Simulation summary

dissociation of CrF$_{5}$ into CrF$_{4}$ and F in the gas phase / CCSD(T)//ωB97X-D3(BJ) (remark: not checked against measurements; some of this molecule's thresholds have a large triples correction) / ΔE$_{diss}$(0 K) 1.35 eV
gas-phase dissociation Nb(SiMe3)Cl4 → Nb(SiMe3)Cl3 + Cl / PBE0-D3(BJ)//ωB97X-D3(BJ) (remark: not checked against measurements) / ΔE$_{diss}$(0 K) 3.36 eV